(110)-oriented Ba₂Sr₈Mg surface (space group C2/m), 6.1 Å thick film by r2SCAN+SOC => D(E) averaged from about 0.2 eV below to about 0.2 eV above EF 1.458 states/eV per atom
(001)-oriented Ta₂WGe₆ surface (space group C222), 20.1 Å thick film by DFT-r2SCAN => D(E) averaged from about 0.2 eV below to about 0.2 eV above EF 0.463 states/eV per atom